F_i defect in amorphous In-Ga-Zn oxide, cation ratio In:Ga:Zn = 2:1:1, mean over 3 sites with 1 In + 1 Ga + 1 Zn around the defect's anion, Fermi level at the conduction band minimum, against ½F2 by HSE06 (remark: a learned potential made the glass; not checked against measurements) => formation energy of the defect in the -1 charge state -2.97 eV